Formula; Symmetry; Case; Functional; Remark; Result
C₆H₂B₂Br₂Se₄; #2; in the unit cell of C₆H₂B₂Cl₂Se₄; r2SCAN+D3(BJ); doubtful; hole effective mass mh* harmonically averaged over directions 3.402 m0
F₇K₃Mg₂; #139; -; HLE17; doubtful; hole effective mass mh* harmonically averaged over directions 4.550 m0
CdLiRbSe₂; #119; -; PBEsol; -; hole effective mass mh* harmonically averaged over directions 0.458 m0
AlIn₃N₅Sc; #44; -; r2SCAN+SOC; -; hole effective mass mh* harmonically averaged over directions 0.733 m0
WMo3Se8; P-6m2; -3% biaxial strain in the (0001) plane, other dimensions held; MGGAC; doubtful; hole effective mass mh* harmonically averaged over directions 0.761 m0
BeHg₂Te₄Zn; #115; -; r2SCAN; -; "hole effective mass mh* harmonically averaged over directions 0.147 m0; polycrystalline shear modulus in the Voigt-Reuss-Hill approximation 20.21 GPa; Young's modulus E in the Hill approximation 53.00 GPa; stiffness matrix element C11 77.26 GPa; stiffness matrix element C12 23.40 GPa"
B₂Ga₂N₅Y; #160; -; PBEsol; -; "hole effective mass mh* harmonically averaged over directions 0.616 m0; median optical transition energy E_med 6.737 eV"
AuO₂Rh; #166; applied [11̄00]–[0001] shear of +5.4%; LDA; doubtful: the gap is so narrow that the bands may be inverted; hole effective mass mh* harmonically averaged over directions 2.011 m0
Cl₄Rb₂S; #139; -; PBEsol; doubtful: two programs disagree under PBEsol; hole effective mass mh* harmonically averaged over directions 7.181 m0
C6H14N8NiO2; P21/c; at 2 GPa; r2SCAN+rVV10; doubtful; hole effective mass mh* harmonically averaged over directions 4.042 m0
Li₂PbS₂Se₂Sn; #111; P2 configuration, 67% heteroatomic pairs; r2SCAN; -; "hole effective mass mh* harmonically averaged over directions 0.580 m0; energy relative to the ordered C2 structure 9.469 meV per atom"
AsCaMgPSr; #36; (100) biaxial strain, ε = +1.2%; r2SCAN; doubtful: two programs disagree under PBEsol; hole effective mass mh* harmonically averaged over directions 0.822 m0